Simulation summary

Task: estimate the r2SCAN result for an In atom (bonded to 6 O; 3.84 Å from the defect) at an O vacancy holding two H (charge 0; as two H on metals; the missing O was bonded to 2 In and 1 Ga; nearest metals In at 2.0 Å, Ga at 2.0 Å, In at 2.9 Å, Ga at 3.6 Å and Ga at 3.9 Å) in amorphous InGaZnO4 (a-InGaZnO4) (remark: such values missed their lab check, which had only other elements; a learned potential made the glass; includes a lasting rearrangement of the glass).
Answer: QCC C_Q for In-115 280 MHz and electric field gradient asymmetry parameter 0.61